DFT results

NiIn$_{2}$TiO$_{6}$ (#146) was studied in r²SCAN+U, where its AFM ordering temperature (T$_{N}$) equals 3.9 K, its mean-field critical temperature equals 4.7 K, its Curie-Weiss temperature θ$_{CW}$ equals -1.6 K, its total magnon bandwidth W$_{mag}$ equals 1.6 meV and its maximum magnon velocity v$_{max}$ equals 0.58 km/s.

Within r²SCAN, BaY2ZnO5 (Pnma) is found to have an average QTAIM charge of Ba of 1.54 e, an average QTAIM charge of Y of 2.19 e, an average QTAIM charge of Zn of 1.23 e and an average QTAIM charge of O of -1.43 e.

Cs$_{3}$Na$_{2}$I$_{3}$Cl$_{2}$ (#139) was studied in r²SCAN shifted to the HSE06 gap + spin-orbit coupling, where its optical absorption edge at 1 μm⁻¹ (direct transitions only) equals 4.73 eV, its calculated absorption onset relative to the band gap equals 0.30 eV, its optical absorption edge at 10 μm⁻¹ (direct transitions only) equals 5.51 eV, its direct contribution to the absorption coefficient at 589 nm equals 0.00 per μm and its ideal solar cell efficiency for a 0.5 μm thick absorber with direct absorption only equals 0.0 %.

Within r²SCAN, Pd$_{2}$Au$_{6}$Al (#12) is found to have an electronic density of states N(E$_{F}$) with SO coupling of 0.31 per eV per atom.

BaMnPtO$_{6}$ (#149) was studied in r²SCAN, where its energy separation to the next valence band of the same spin equals 0.06 eV.

Within r²SCAN+rVV10, Sn2AsSe4 (Cc) is found to have a cell volume per atom of 27 Å³/atom.

Sr$_{3}$FeRhO$_{6}$ (#167) was studied in r²SCAN+U, where its ratio of bulk to shear moduli (K/G) equals 1.86, its speed of sound (longitudinal) equals 6.08 km/s, its transverse sound velocity equals 3.40 km/s, its average sound velocity equals 3.79 km/s, its Debye temperature θ$_{D}$ equals 476 K and its κ$_{L}$,min equals 1.3 W/m·K.

MoCrIr2 (Pmm2) was studied in r²SCAN, where its ΔH$_{f}$ equals -0.3 eV atom⁻¹.